{"formula": "CuMoO4", "sg": "C2/c", "xc": "HSE", "calculated band gap [eV]": 2.5}
{"formula": "ordered GaTe0.5S0.5", "sg": "#123", "case": "under an applied pressure of 4 GPa", "xc": "GGA-PBEsol", "calculated band gap [eV]": 0.0}
{"formula": "LuSe2", "sg": "#59", "case": "+3% [100] uniaxial strain, lateral dimensions fixed", "xc": "HSE", "remark": "doubtful: the cells may differ in a second way, such as a distortion that only some of them made, so their differences needn't come from the stated change", "calculated band gap [eV]": 0.5}
{"formula": "In2Ga2P3As", "sg": "#156", "xc": "WC", "remark": "doubtful: the gap is so narrow that the bands may be crossed or inverted", "calculated band gap [eV]": 0.1}
{"formula": "Ti2Ni4ZnAl", "sg": "#164", "xc": "HSE", "calculated band gap [eV]": 0.0}
{"formula": "Ti3NbRu3Co", "sg": "#99", "xc": "BLYP", "calculated band gap [eV]": 0.0}
{"formula": "alpha-MnMoO4-type CrVO4", "case": "under an applied pressure of 4.5 GPa", "xc": "HSE", "calculated band gap [eV]": 3.2, "expt.": "CrVO4 (phase II) at ambient pressure: band gap 2.6 eV"}
{"formula": "GeH3Cl", "sg": "#36", "case": "under an applied pressure of 3 GPa", "xc": "rev-vdW-DF2", "calculated band gap [eV]": 4.3}
{"formula": "TiN", "sg": "#221", "xc": "r²SCAN", "calculated band gap [eV]": 0.0, "expt.": "TiN (rock-salt (B1), Fm-3m): band gap 0 eV (a metal, no gap)"}
{"formula": "Zn4HgS2Te3", "sg": "#8", "xc": "HSE", "calculated band gap [eV]": 1.5}
{"formula": "AgPbOBr", "sg": "#129", "xc": "mBEEF", "calculated band gap [eV]": 0.7}
{"formula": "Mg2CdGeO4", "sg": "#8", "xc": "HSE06@PBE", "calculated band gap [eV]": 0.9}